First-principles data

1. HgZn4Te5 (R3m, #160): PET-OMAD-S (machine-learned potential) lowest optical phonon at the zone centre (negative if imaginary) 19.83 cm⁻¹
2. Nb12CuPb3 (Fm-3, #202): rVV10 volume 19 Å³ per atom
3. CaIrGa3 (I4mm, #107), neutral Ga vacancy (V_Ga) (5-fold site), 25-atom cell: DFT (r2SCAN) density of states within about 0.4 eV of the Fermi level 0.445 states/eV per atom
4. CaTi2Ga4 (I4/mmm), (100) surface, 10.2 Å film: r2SCAN+SOC (remark: doubtful: it includes the strain energy of another functional's geometry) surface energy 1.5 J/m²
5. Hg3Zn3SeTe5 (Pm, #6), Ga-on-Hg substitution (Ga_Hg) (site 3 of 3), 1 in 6: PBEsol+D3(BJ) (remark: doubtful: it includes the strain energy of another functional's geometry) substitution energy 0.2 eV
6. In5GaTe4Se2 (P3m1), Pb substituting for In (site 4 of 5), 1 in 15: DFT (r2SCAN) density of states within about 0.4 eV of the Fermi level 0.401 states/eV per atom
7. wolframite-type MgMoO4, P-on-O substitution (P_O) (next to 1 Mg and 2 Mo), 12.5% P: PBEsol+DMFT largest lasting moment of a d shell in the paramagnet 0.810 μB, largest instantaneous moment of a d shell 1.672 μB
8. Hf2Ir (Fd-3m, #227), Sc-on-Hf substitution (Sc_Hf) (6-fold site), 1 in 16: DFT (r2SCAN) substitution energy 0.1 eV
9. TaNbW4Mo2 (P-4m2), neutral Ta vacancy, 32-atom cell: DFT (r2SCAN) mean outward shift of the defect site's first shell of neighbours -0.053 Å, largest shift of a host atom 0.055 Å
10. HfNi2B2 (I4/mmm, #139): PET-OMat-S (machine-learned potential) elastic constant C44 158.6 GPa, Poisson's ratio (Hill average) 0.259, longitudinal speed of sound in a polycrystal 6.367 km/s, transverse speed of sound in a polycrystal 3.629 km/s, elastic Debye temperature 552.4 K
11. Rh3NiB2 (C2/m, #12), (100) surface plane, 10.9 Å film: DFT (r2SCAN) mean distance to the nearest neighbour 2.089 Å, distance between the film's outermost nuclei 9.645 Å, shortest distance between two atoms 2.042 Å
12. Ga4NPAs2 (Amm2, #38): hybrid DFT (HSE06) computed gap between filled and empty levels 0.174 eV
13. Au4Ag3In2, (001)-oriented film, about 8 Å thick (on the ordered crystal's own axes), with Cu for the outermost Ag: SG4 computed band gap 0.0 eV
14. CdZn2Se3 (P31m, #157), (10-10) surface plane, 18.4 Å film: r2SCAN+D3(BJ)-ATM ionization energy 5.9 eV
15. MgPSe3, Si substituting for P in a sheet, 7.14% Si: DFT (r2SCAN) height between the outermost atoms 3.504 Å, mean distance from the doped site to its 4 nearest neighbours 2.245 Å, change in area per atom -0.042 %
16. Ag2CdSiS4 (I-42m, #121), (100) surface plane, 5.5 Å film: SCAN+rVV10 ionization energy 6.2 eV
17. TaSn3SSe7 (Pm, #6): optB88-vdW volume 27 Å³ per atom
18. Zn3SSe2 (I-4m2, #119), (100) surface plane, 7.8 Å film: hybrid DFT (HSE06) ionization energy 6.4 eV
19. CaCoC2O6 (R-3, #148), neutral C vacancy (V_C), 40-atom cell: DFT (r2SCAN) mean outward shift of the defect site's first shell of neighbours 0.284 Å, largest shift of a host atom 0.463 Å
20. CoNiCu5 (I4mm, #107): PBEsol+DMFT largest lasting moment of a d shell in the paramagnet 1.126 μB, largest instantaneous moment of a d shell 1.679 μB
21. Y4AuGaO (P21/m): DFT (r2SCAN) lattice constant a 6.601 Å, lattice constant b 6.591 Å, lattice constant c 8.041 Å
22. Ta3Mo (P4/nmm, #129): HSE12s computed band gap 0.0 eV
23. YbNiGa (Pnma, #62): DFT (PBEsol) density of states within about 0.4 eV of the Fermi level 3.472 states/eV per atom
24. MgSc2Pd3 (P4/mmm, #123), neutral Sc vacancy (V_Sc), 24-atom cell, from the pure elements: hybrid DFT (HSE06) (remark: doubtful: it includes the strain energy of another functional's geometry) formation energy 2.8 eV
25. naquite (FeSi), Rh-on-Fe substitution (Rh_Fe), 1 in 32: SCAN+rVV10 (remark: doubtful: the moment doesn't fit the electron count, so bands are partly filled on this k-mesh) net spin moment of the cell 31.76 μB, largest spin moment on one atom 1.775 μB
26. CrAl (P4/nmm): DFT (r2SCAN) volume 13 Å³ per atom
27. CaAg3Ga2 (P6/mmm), neutral N interstitial, 36-atom cell: DFT (r2SCAN) density of states within about 0.4 eV of the Fermi level 0.347 states/eV per atom
28. Ti4C3O (Cmmm, #65), neutral Ti vacancy (V_Ti) (next to 4 C and 2 O), 32-atom cell: HSEsol density of states within about 0.4 eV of the Fermi level 0.203 states/eV per atom
29. Ba2ZnIn, (110)-oriented film, about 14 Å thick, with Sr for the outermost Ba: HSE03 computed band gap 0.0 eV
30. α-PbO2 (Pbcn, #60), In-on-Pb substitution (In_Pb), 1 in 8: DFT (LDA) net spin moment of the cell 1.019 μB, largest spin moment on one atom 0.098 μB
31. InGa3Al2As6 (C2), Zn substituting for Ga (site 1 of 2), 1 in 12: DFT (PBEsol) (remark: doubtful) substitution energy 0.7 eV
32. Y2ZrZn3 (P-3m1, #164), neutral Zr on the Zn site (Zr_Zn) (8-fold site), 36-atom cell, from the pure elements: MACE-MPA-0 (machine-learned potential) (remark: doubtful) formation energy 1.5 eV